Fe3Co4Si (P4/nmm)
functional: r2SCAN
mass density: 7.99 g/cc
E_hull (compound itself excluded from the hull): 6 meV per atom
cohesive energy: 5.01 eV/atom
DOS(E_F): 0.25 per eV per atom

ferrous titanate (P-1)
functional: r2SCAN+U
mass density: 4.74 g/cc
E_hull (compound itself excluded from the hull): -18 meV per atom
lab value: FeTiO3 (ilmenite, R-3): density = 4.72 g/cm³ (from specific gravity)

NaMnGeO4 (Pnma)
functional: r2SCAN+U+rVV10
mass density: 4.55 g/cc
E_hull (compound itself excluded from the hull): 27 meV per atom

NaCo2InSe4 (P-3m1)
functional: r2SCAN+rVV10
mass density: 5.29 g/cc
E_hull (compound itself excluded from the hull): 50 meV per atom
cohesive energy: 3.68 eV/atom

GeSi2O6 (I-42d)
functional: r2SCAN
mass density: 2.75 g/cc
E_hull (compound itself excluded from the hull): 40 meV per atom
cohesive energy: 5.94 eV/atom

NpFeSi2 (Cmcm)
functional: r2SCAN
mass density: 8.59 g/cc
E_hull (compound itself excluded from the hull): 72 meV per atom
cohesive energy: 5.03 eV/atom
DOS(E_F): 0.74 per eV per atom

CsAlF3 (Fm-3m)
functional: r2SCAN
mass density: 4.10 g/cc

CaGa2SiN4 (Pmn2_1)
functional: PBE
mass density: 4.47 g/cc
E_hull (compound itself excluded from the hull): 41 meV per atom
cohesive energy: 4.89 eV/atom

SrCr2Se4 (Imma)
functional: r2SCAN
mass density: 5.02 g/cc
E_hull (compound itself excluded from the hull): 86 meV per atom
cohesive energy: 3.89 eV/atom

Cs2MoO2S2 (C2/c)
functional: r2SCAN+rVV10
mass density: 3.95 g/cc
E_hull (compound itself excluded from the hull): -8 meV per atom
cohesive energy: 4.54 eV/atom

FeCo3P4 (Pmc2_1)
functional: PBE
mass density: 6.48 g/cc
E_hull (compound itself excluded from the hull): -7 meV per atom
cohesive energy: 4.86 eV/atom
DOS(E_F): 0.43 per eV per atom

CuAuI2 (Cmme)
functional: r2SCAN+D3
mass density: 7.33 g/cc
E_hull (compound itself excluded from the hull): 12 meV per atom